YFeNiP₂ in I4̄m2, no. 119 was studied in r²SCAN, where its mean Bader basin volume (Y) equals 13.9 Å³, its mean Bader basin volume (Fe) equals 11.3 Å³, its mean Bader basin volume (Ni) equals 11.6 Å³ and its mean Bader basin volume (P) equals 16.8 Å³.
Within r2SCAN+rVV10, ordered CsTe₀.₅S₁.₅ in P2₁/c, no. 14 is found to have a mean Bader basin volume (Cs) of 38.2 Å³, a mean Bader basin volume (Te) of 30.1 Å³ and a mean Bader basin volume (S) of 36.8 Å³.
TaW₄ in I4/m, no. 87 was studied in r²SCAN, where its mean Bader basin volume (Ta) equals 14.1 Å³ and its mean Bader basin volume (W) equals 16.8 Å³.
C13H14N4O4 in P-1 was studied in r2SCAN+rVV10, where its mean Bader basin volume (C) equals 9.1 Å³, its mean Bader basin volume (H) equals 5.5 Å³, its mean Bader basin volume (O) equals 16.7 Å³ and its mean Bader basin volume (N) equals 13.0 Å³.
Sc₃Ru₅Si₂ in P4/mbm, no. 127 was studied in r²SCAN, where its mean Bader basin volume (Sc) equals 10.3 Å³, its mean Bader basin volume (Ru) equals 20.7 Å³ and its mean Bader basin volume (Si) equals 9.9 Å³.
Within r²SCAN, BiZrS₂ in C2/c, no. 15 is found to have a mean Bader basin volume (Bi) of 33.3 Å³, a mean Bader basin volume (Zr) of 12.8 Å³ and a mean Bader basin volume (S) of 26.0 Å³.
Within r2SCAN+rVV10, Sr₂AgN in R3m, no. 160 is found to have a mean Bader basin volume (Sr) of 19.8 Å³, a mean Bader basin volume (Ag) of 36.7 Å³ and a mean Bader basin volume (N) of 21.2 Å³.
Within r²SCAN, Li₂ZnF₄ in C2/m, no. 12 is found to have a mean Bader basin volume (Li) of 3.0 Å³, a mean Bader basin volume (Zn) of 8.8 Å³ and a mean Bader basin volume (F) of 15.7 Å³.
Within r²SCAN, Sr₂MgAg₆ in P3̄m1, no. 164 is found to have a mean Bader basin volume (Sr) of 19.9 Å³, a mean Bader basin volume (Mg) of 9.0 Å³ and a mean Bader basin volume (Ag) of 26.6 Å³.
Ag₂ZnBi in P4/mmm, no. 123 was studied in r²SCAN, where its mean Bader basin volume (Ag) equals 19.7 Å³, its mean Bader basin volume (Zn) equals 14.0 Å³ and its mean Bader basin volume (Bi) equals 27.2 Å³.
Within r²SCAN, spinel MgRh₂O₄ in Fd3̄m, no. 227 is found to have a mean Bader basin volume (Mg) of 5.5 Å³, a mean Bader basin volume (Rh) of 11.6 Å³ and a mean Bader basin volume (O) of 12.3 Å³.
BaIr₄Si₄ in I4/m, no. 87 was studied in r²SCAN, where its mean Bader basin volume (Ba) equals 25.1 Å³, its mean Bader basin volume (Ir) equals 23.9 Å³ and its mean Bader basin volume (Si) equals 9.5 Å³.
KNa₂P₃O₉ in P1̄, no. 2 was studied in r²SCAN, where its mean Bader basin volume (K) equals 19.9 Å³, its mean Bader basin volume (Na) equals 8.7 Å³, its mean Bader basin volume (P) equals 3.0 Å³ and its mean Bader basin volume (O) equals 17.0 Å³.
Within r²SCAN, Ba₂SrAu₃ in P3̄m1, no. 164 is found to have a mean Bader basin volume (Ba) of 26.9 Å³, a mean Bader basin volume (Sr) of 20.5 Å³ and a mean Bader basin volume (Au) of 36.1 Å³.
Within r²SCAN, kyawthuite (BiSbO₄) is found to have a mean Bader basin volume (Bi) of 17.9 Å³, a mean Bader basin volume (Sb) of 9.4 Å³ and a mean Bader basin volume (O) of 13.4 Å³.
Within r2SCAN+U, CrMoF5 in P21/c is found to have a mean Bader basin volume (Cr) of 11.7 Å³, a mean Bader basin volume (Mo) of 13.2 Å³ and a mean Bader basin volume (F) of 15.0 Å³.
LuPtSn in P6̄2m, no. 189 was studied in r²SCAN, where its mean Bader basin volume (Lu) equals 14.6 Å³, its mean Bader basin volume (Pt) equals 26.3 Å³ and its mean Bader basin volume (Sn) equals 21.5 Å³.
Sc₂ZrGaO in P4/mmm, no. 123 was studied in r²SCAN, where its mean Bader basin volume (Sc) equals 12.1 Å³, its mean Bader basin volume (Zr) equals 17.9 Å³, its mean Bader basin volume (Ga) equals 30.1 Å³ and its mean Bader basin volume (O) equals 10.9 Å³.
ordered Mg₀.₅Zn₀.₅Ni in Fm3̄m, no. 225 was studied in r²SCAN, where its mean Bader basin volume (Mg) equals 5.0 Å³, its mean Bader basin volume (Ni) equals 15.7 Å³ and its mean Bader basin volume (Zn) equals 13.3 Å³.
Within r²SCAN, Hf₄Ge₂CN in P3̄m1, no. 164 is found to have a mean Bader basin volume (Hf) of 13.2 Å³, a mean Bader basin volume (Ge) of 22.7 Å³, a mean Bader basin volume (C) of 13.7 Å³ and a mean Bader basin volume (N) of 12.1 Å³.
Within r2SCAN+rVV10, SeI₂Br₆ in C2/c, no. 15 is found to have a mean Bader basin volume (Se) of 21.4 Å³, a mean Bader basin volume (I) of 39.1 Å³ and a mean Bader basin volume (Br) of 36.0 Å³.
Within r2SCAN+U, Cu₂CoO₄ in Fd3̄m, no. 227 is found to have a mean Bader basin volume (Cu) of 7.6 Å³, a mean Bader basin volume (Co) of 10.6 Å³ and a mean Bader basin volume (O) of 11.2 Å³.
ordered SrZnGe₀.₅Si₀.₅ in P6̄m2, no. 187 was studied in r²SCAN, where its mean Bader basin volume (Sr) equals 19.9 Å³, its mean Bader basin volume (Zn) equals 20.9 Å³, its mean Bader basin volume (Ge) equals 31.9 Å³ and its mean Bader basin volume (Si) equals 31.4 Å³.
Li₂Mg₃PaSe₆ in C2/m, no. 12 was studied in r²SCAN, where its mean Bader basin volume (Li) equals 4.0 Å³, its mean Bader basin volume (Mg) equals 6.1 Å³, its mean Bader basin volume (Pa) equals 20.8 Å³ and its mean Bader basin volume (Se) equals 35.6 Å³.
Cs2Cu2CdBr6 in C2/m was studied in r2SCAN+rVV10, where its mean Bader basin volume (Cs) equals 39.0 Å³, its mean Bader basin volume (Cu) equals 15.4 Å³, its mean Bader basin volume (Cd) equals 17.1 Å³ and its mean Bader basin volume (Br) equals 36.3 Å³.
Within r2SCAN+U, Fe₂SiO₄ in R3̄, no. 148 is found to have a mean Bader basin volume (Fe) of 8.9 Å³, a mean Bader basin volume (Si) of 2.9 Å³ and a mean Bader basin volume (O) of 12.4 Å³.
Within r2SCAN+rVV10, C₂₄H₃₈N₄NiO₄P₂S₄ in P1̄, no. 2 is found to have a mean Bader basin volume (N) of 13.8 Å³, a mean Bader basin volume (H) of 6.9 Å³, a mean Bader basin volume (Ni) of 10.1 Å³, a mean Bader basin volume (C) of 9.9 Å³, a mean Bader basin volume (P) of 5.7 Å³ and a mean Bader basin volume (O) of 14.4 Å³.
Within r²SCAN, La₂Pd₄AlSi₃ in P4̄m2, no. 115 is found to have a mean Bader basin volume (La) of 20.9 Å³, a mean Bader basin volume (Pd) of 21.8 Å³, a mean Bader basin volume (Al) of 8.8 Å³ and a mean Bader basin volume (Si) of 16.2 Å³.
CdPt(PO4)2 in C2/m was studied in r²SCAN, where its mean Bader basin volume (Cd) equals 14.7 Å³, its mean Bader basin volume (Pt) equals 12.0 Å³, its mean Bader basin volume (P) equals 2.9 Å³ and its mean Bader basin volume (O) equals 13.7 Å³.
Within r²SCAN, DyMn₄Al₈ in I4/mmm, no. 139 is found to have a mean Bader basin volume (Dy) of 16.7 Å³, a mean Bader basin volume (Mn) of 18.4 Å³ and a mean Bader basin volume (Al) of 13.8 Å³.
CoSe5 in P2/m was studied in r²SCAN, where its mean Bader basin volume (Co) equals 10.5 Å³ and its mean Bader basin volume (Se) equals 23.3 Å³.
Sr₂NiAuAs₂ in P6̄m2, no. 187 was studied in r²SCAN, where its mean Bader basin volume (Sr) equals 19.0 Å³, its mean Bader basin volume (Ni) equals 19.7 Å³, its mean Bader basin volume (Au) equals 27.0 Å³ and its mean Bader basin volume (As) equals 27.8 Å³.